Simulation summary

monoclinic Mn-Fe-Ni compound MnFe5Ni6 (C2/m, #12); GAM; density of electronic states g(E) within roughly 0.4 eV on either side of the Fermi level: 0.746 states/eV per atom; electron spin polarization in an energy window around E_F: -59.84 %; highest spin magnetic moment among all atomic sites: 3.344 μB
NbIrZn (P-62m), Ga substituting for Zn, 1 in 9; r2SCAN+SOC; density of electronic states g(E) within roughly 0.4 eV on either side of the Fermi level: 0.624 states/eV per atom
monoclinic La6NO5 (C2/m, #12); HSEsol; density of electronic states g(E) within roughly 0.4 eV on either side of the Fermi level: 0.331 states/eV per atom
AlB2 (P6/mmm), Rh substituting for Al, 1 in 18; BEEF-vdW; density of electronic states g(E) within roughly 0.4 eV on either side of the Fermi level: 0.147 states/eV per atom
triclinic Sr2ZrTaO6 (strontium zirconium tantalum oxide) (P-1, #2), vanadium atom occupying a tantalum lattice site, 1/4 substitution; DFT-HSE06; density of electronic states g(E) within roughly 0.4 eV on either side of the Fermi level: 0.110 states/eV per atom; electron spin polarization in an energy window around E_F: -14.10 %; net spin magnetic moment per cell: 2.728 μB; highest spin magnetic moment among all atomic sites: 2.178 μB
lacunar spinel GaS8Ti4, Br_S defect (3-fold site), with 3.12% bromine; DFT-r2SCAN; density of electronic states g(E) within roughly 0.4 eV on either side of the Fermi level: 0.677 states/eV per atom
cubic Nb-W compound Nb11W5 (Pm-3m, #221); DFT-HSE06; density of electronic states g(E) within roughly 0.4 eV on either side of the Fermi level: 0.866 states/eV per atom
rhombohedral ordered Ge3.5Si2.5C (R3m, #160), Sn_Ge defect (site 7 of 7), 1/21 substitution; GAM; density of electronic states g(E) within roughly 0.4 eV on either side of the Fermi level: 0.076 states/eV per atom
trigonal ordered Ga0.5Al1.5NAs (P3m1, #156), Va_As^{0} defect (next to 4 Al), calculated in a cell of 32 atoms; MN15-L; density of electronic states g(E) within roughly 0.4 eV on either side of the Fermi level: 0.108 states/eV per atom
hexagonal AsC2PTi4 (P-6m2, #187); r2SCAN+D3(BJ); density of electronic states g(E) within roughly 0.4 eV on either side of the Fermi level: 0.509 states/eV per atom
trigonal Sr-Ag-In compound Sr2Ag3In6 (P31m, #157); DFT-HSE06; density of electronic states g(E) within roughly 0.4 eV on either side of the Fermi level: 0.357 states/eV per atom
hexagonal Y-Cu-Al compound YCu3Al2 (P6/mmm, #191), Y_Al^{0} defect, calculated in a cell of 54 atoms; DFT-r2SCAN; density of electronic states g(E) within roughly 0.4 eV on either side of the Fermi level: 0.400 states/eV per atom
L12 Pt3Ti, In_Ti defect, 1/8 substitution; DFT-r2SCAN; density of electronic states g(E) within roughly 0.4 eV on either side of the Fermi level: 0.463 states/eV per atom
Ta2Nb9 (C2/m); DFT-PBEsol; density of electronic states g(E) within roughly 0.4 eV on either side of the Fermi level: 1.388 states/eV per atom
cubic Nb-Ir compound NbIr7 (Fm-3m, #225), Ru_Ir defect (next to 12 Ir), 1/28 substitution; DFT-PBEsol; density of electronic states g(E) within roughly 0.4 eV on either side of the Fermi level: 0.736 states/eV per atom
trigonal NaBa3Ru2O9 (sodium barium ruthenium oxide) (P-3m1, #164), Ca_Ba defect (site 1 of 2), 1/6 substitution; r2SCAN+SOC; density of electronic states g(E) within roughly 0.4 eV on either side of the Fermi level: 0.626 states/eV per atom
Sc4Pt2NiZn (R-3m), Ta substituting for Sc (14-fold site), 1 in 16; r2SCAN+SOC; density of electronic states g(E) within roughly 0.4 eV on either side of the Fermi level: 0.622 states/eV per atom
MgPt3 (I4/mmm), neutral Pt-on-Mg antisite, 32-atom cell; DFT (LDA); density of electronic states g(E) within roughly 0.4 eV on either side of the Fermi level: 0.792 states/eV per atom
Au2Ag (Fddd), In substituting for Ag, 1 in 8; OFR2; density of electronic states g(E) within roughly 0.4 eV on either side of the Fermi level: 0.281 states/eV per atom
tetragonal diplatinum silicide; WC; density of electronic states g(E) within roughly 0.4 eV on either side of the Fermi level: 0.273 states/eV per atom
rhombohedral Zr-Pd-Al compound Zr2PdAl3 (R-3m, #166), Ta_Zr defect, 1/8 substitution; DFT-r2SCAN; density of electronic states g(E) within roughly 0.4 eV on either side of the Fermi level: 0.779 states/eV per atom
hexagonal vanadium diboride, Co_V defect, 1/8 substitution; BEEF-vdW; density of electronic states g(E) within roughly 0.4 eV on either side of the Fermi level: 0.431 states/eV per atom; electron spin polarization in an energy window around E_F: -2.63 %; net spin magnetic moment per cell: 2.135 μB; highest spin magnetic moment among all atomic sites: 0.972 μB
monoclinic PtPd3As (platinum palladium arsenide) (C2/m, #12); N12; density of electronic states g(E) within roughly 0.4 eV on either side of the Fermi level: 0.489 states/eV per atom
orthorhombic Ni-Ag-In compound Ni2AgIn3 (Cmmm, #65), Zn_Ag defect, 1/6 substitution; r2SCAN+rVV10; density of electronic states g(E) within roughly 0.4 eV on either side of the Fermi level: 0.425 states/eV per atom